Computed values

trigonal BaV2F6 [P-31m], (11-20) surface plane, thickness t = 5.5 Å by HSE06 hybrid DFT (remark: not the ground state) -> largest atomic spin magnetic moment 2.332 Bohr magnetons
SrRh2Ga2 [P4/nmm] by MACE-MPA-0 (machine-learned potential) -> G_VRH 26.98 GPa, VRH Young's modulus 72.91 GPa, c11 118.5 GPa, c12 52.20 GPa, c13 71.73 GPa, c33 107.8 GPa
hexagonal Pt3B [P6322] by DFT-LDA -> mean density of states in a window of roughly ±0.4 eV centred on E_F 0.405 states/eV per atom
orthorhombic Ca2PtP [Amm2] by DFT (PBEsol) -> transverse acoustic velocity v_T in polycrystalline form 2.281 km s⁻¹, Debye temperature Θ_D from the average sound velocity 269.0 K
orthorhombic Mg5Sn2 [Ibam], (0 1 0) surface plane, thickness t = 14.1 Å by r²SCAN+rVV10 -> calculated bandgap energy 0.00 eV
tetragonal SrMg4Ge3 [P4/mmm], neutral Mg-site vacancy (V_Mg), 32-site supercell by vdW-DF-cx -> mean density of states in a window of roughly ±0.4 eV centred on E_F 0.213 states/eV per atom
tetragonal PdZn3 [I4/mmm], (1 0 0) surface plane, thickness t = 9.2 Å by HSE06 hybrid DFT -> calculated bandgap energy 0.00 eV
WMo2Si6 [Fmmm], (001) surface, 20.3 Å film by TASK -> mean density of states in a window of roughly ±0.2 eV centred on E_F 0.187 states/eV per atom
tetragonal Pt3Al [P4/mbm], Bi incorporated on the Pt sublattice (Bi_Pt) (site 3 of 3), 1 in every 24 substituted by LAK (remark: doubtful: it includes the strain energy of another functional's geometry) -> substitution energy 1.89 eV
tetragonal ordered BaSe0.5Te0.5 [P4/mmm], (1 1 0) surface plane, thickness t = 16.9 Å by HSE06 hybrid DFT -> ionisation energy 4.84 eV
KHfBr3 [P63/mmc] by MS-B86bl (remark: doubtful: it includes the strain energy of another functional's geometry) -> enthalpy of formation -1.18 eV per atom
hexagonal W2Mo5C7 [P-6m2] by DFT-LDA -> mean density of states in a window of roughly ±0.4 eV centred on E_F 0.210 states/eV per atom
IrPt [P4/nmm], neutral Ir vacancy, 32-atom cell, Pt-rich by DFT (PBEsol) -> E_form 1.30 eV
trigonal RaGaAs [P3m1] by HSE06 hybrid DFT -> calculated largest spacing between adjacent energy levels near the Fermi level 0.366 eV, calculated energy gap between occupied and unoccupied states 0.366 eV
BaYPt2 [P4/mmm], (110) surface, 5.0 Å film by r2SCAN meta-GGA -> mean nearest-neighbor separation 2.858 Å, distance between the top and bottom atomic planes of the slab 3.011 Å, smallest interatomic separation 2.712 Å
Hf2TiOs [P4/mmm] by SCAN -> calculated bandgap energy 0.00 eV